Computed values

Formula & Space group & Case & Theory & Remark & Result \\
\hline
bare rutile SnO2(110) & - & ordered monolayer of the thiol C10H5F17S (R-SH → RS* + H*, R = 1H,1H,2H,2H-perfluorodecyl, H* on a surface anion), 2.33 molecules per nm², 1 per cell & r²SCAN+rVV10 on rev-vdW-DF2 geometries & not checked against measurements; sensitive to the slab's thickness & ΔE_rxn per molecule (vs uncoated surface + gas, negative if favourable) -2.90 eV \\
aqueous-phase hydrolysis of the Ge-Si linkage by water in the Ge(OH)F2-SiH3 cluster representing SiGe & - & associative reaction in pure water with 3 more waters included explicitly & LC-ωPBE-D3(BJ)/SMD//B3LYP-D4 & this method missed its lab check; ωB97M-V's barriers for Ge and SiGe are far above those from measured etch rates & Δ‡G at 25 °C (greatest increase from the reactants or any preceding local minimum) 194.2 kJ/mol; log10(k_Eyring/s⁻¹) per bond at 25 °C in pure water -21.2 \\
AlN(10-10) with full OH coverage of the surface Al sites and full H coverage of the surface N sites (one per site) & - & reaction O-H* + WF6 → O-WF5* + HF (first ligand exchange), 0.93 nm² supercell & rev-vdW-DF2//r²SCAN+rVV10 & not checked against measurements & reaction energy with both reactants and products at infinite separation -0.36 eV; E_rxn with the gaseous product still adsorbed, relative to the separated reactants -1.02 eV; desorption energy of the gaseous product 0.66 eV \\
tungsten interstitial in amorphous Si3N4 & - & defect charge +4, EF at mid-gap, mean over cells (lowest-energy site in each) & r²SCAN+rVV10 on r²SCAN geometries & not checked against measurements; a learned potential made the glass; the guest binds to a flaw of the glass in some cells; the glass settled further in some cells & dissolution energy relative to bulk W 6.69 eV; solution energy relative to an isolated W atom -1.67 eV \\
an O vacancy near the interface of amorphous SiO2 on monolayer MoS2 & - & 6.5 Å into the amorphous SiO2 from interface 2, at a site bonded to 2 Si & HISS & one site in one model; one charge is only metastable; includes a wider rearrangement of the stack; the same calculation in HSE06 missed its lab check & energy separation from the monolayer MoS2 VBM up to the (+2/0) transition level -0.57 eV \\
a-InZnO (In:Zn = 1:2) & - & O atom (bonded to 1 In and 3 Zn; 3.41 Å from the defect) at an O vacancy (charge +2; the missing O was bonded to 2 In and 2 Zn; nearest metals Zn at 2.2 Å, In at 2.5 Å, In at 2.6 Å, Zn at 2.7 Å and Zn at 3.1 Å) & LAK on r²SCAN geometries & such values missed their lab check; a learned potential made the glass & C_Q (e²qQ/h) of ¹⁷O -1.12 MHz \\
freestanding ZrO2 membrane with (100) faces and 6 cation layers, derived from the polar oIII polymorph (Pca2_1) & - & c is the polar axis, 1×2 cell, bare, 2 In substituting Zr plus 1 missing O per 51 Å² cell, in the film's middle layers & r²SCAN+rVV10 & not checked against measurements; the doped film is only metastable; includes a rearrangement of a face & energy of solution per In ion, bixbyite In2O3 taken up, monoclinic ZrO2 given off 0.850 eV per In; abs. change in face-to-face E_vac offset (doped vs. undoped) 0.25 eV \\
ordered Mg0.5Zn0.5Se & P-4m2 & substitutional Sb impurity at the Mg site, ordered phase of the alloy & HSE06 & a charge may not be stable; the host's gap may be too narrow & ε(3+/2+) − Ev 0.15 eV; Ec − ε(3+/2+) 2.79 eV \\